Calculated properties

Y2CoMnO6 (P21/c) by r2SCAN+U and HSE06 => highest LO frequency of the IR-active modes 686 cm^-1
LiAlGe (#216) by HSE06+SOC => undoped Seebeck coefficient α at 300 K (scattering rate ∝ DOS) 67 μV K⁻¹, undoped Seebeck coefficient α at 600 K (scattering rate ∝ DOS) -31 μV K⁻¹, undoped Seebeck coefficient α at 900 K (scattering rate ∝ DOS) -45 μV K⁻¹
PaCl5 (C2/c) by r2SCAN+rVV10 => maximum phonon frequency 383 cm^-1, ωLO,max at Γ 382 cm^-1, mean phonon frequency 158 cm^-1, equivalent Debye temperature for the first phonon frequency moment 302 K, max. phononic bandgap width 53 cm^-1, vibrational zero-point energy 29.3 meV per atom
La3RhIn3Sn2 (#189) by PBEsol+SOC => plasma energy ħω_p 2.4 eV, r.m.s. band velocity at the Fermi level 0.43 ×10⁶ m/s, D(EF) including both spins 0.30 per eV per atom, electron–phonon coupling constant λ 0.20, transport electron-phonon coupling constant 0.22, median phonon energy weighted by α_tr²F(ω)/ω 14 meV
Ba3Nb6Si4O26 (P-62m) by r²SCAN (remark: has imaginary modes) => electronic part of the relative permittivity (εel) 4.23, refractive index n 2.06, birefringence 0.199, optical reflectivity at photon energies below Eg 0.119, electronic dipole polarizability 67.7 Å³ per formula unit, highest LO frequency of the IR-active modes 1223 cm^-1
Mg3WO6 (R-3) by r²SCAN => rms displacement of Mg along c at 298 K 0.078 Å, 298 K rms displacement ⟨u_⊥c²⟩^(1/2) of magnesium atoms 0.078 Å, rms displacement of W along c at 298 K 0.062 Å, 298 K rms displacement ⟨u_⊥c²⟩^(1/2) of tungsten atoms 0.060 Å, rms displacement of O along c at 298 K 0.080 Å, 298 K rms displacement ⟨u_⊥c²⟩^(1/2) of oxygen atoms 0.078 Å
RhPO4 (#74) by HSE06 => electronic part of the relative permittivity (εel) 3.86, refractive index n 1.97, birefringence 0.093, optical reflectivity at photon energies below Eg 0.106, electronic dipole polarizability 8.55 Å³ per formula unit
half-Heusler HfCoSb (F-43m) by r²SCAN => cv at 298 K 0.195 J/(g K)